DFT-r2SCAN predicts that Ga3N4Y (Pm-3m) has a heat of formation of -0.35 eV/atom.
PBE+U gives VSeNbO6 (Ima2) a heat of formation of -2.17 eV/atom.
DFT (LDA) predicts that hafnium oxide (P4_2/nmc) has a heat of formation of -3.87 eV/atom. Experiment gives HfO2 (phase not stated) a formation enthalpy of -271.5 kcal/mol (298 K).
DFT-PBEsol gives hexagonal yttrium orthoaluminate a heat of formation of -3.34 eV/atom. As measured, YAlO3 (perovskite, Pnma) has a formation enthalpy of -1813.4 kJ/mol (298 K).
PET-OMat-S (machine-learned potential) predicts that CdHgSeTe (I-4m2) has a heat of formation of -0.35 eV/atom.
DFT (LDA) predicts that AlBN2 (P-3m1) (remark: doubtful: it includes the strain energy of another functional's geometry) has a heat of formation of -0.87 eV/atom.
MACE-MPA-0 (machine-learned potential) predicts that NbO6PbSr2 (P4/mmm) has a heat of formation of -2.41 eV/atom.
SevenNet-l3i5 (machine-learned potential) gives silver arsenate (P-43n) a heat of formation of -0.62 eV/atom. In the lab, it shows a formation enthalpy of -634 kJ/mol, or -0.821 eV/atom (cubic, 298 K).
SCAN gives Co3Ni3Ru2 (P4mm) (remark: doubtful: it includes the strain energy of another functional's geometry) a heat of formation of 0.11 eV/atom.
DFT-PBEsol gives cubic perovskite MoNaO3 (remark: doubtful: it includes the strain energy of another functional's geometry) a heat of formation of -2.14 eV/atom.
DFT-PBEsol predicts that ScPb2BiO6 (Fm-3m) has a heat of formation of -1.65 eV/atom.
DFT (LDA) gives Zr2SSe2Te (P3m1) (remark: doubtful: it includes the strain energy of another functional's geometry) a heat of formation of -1.15 eV/atom.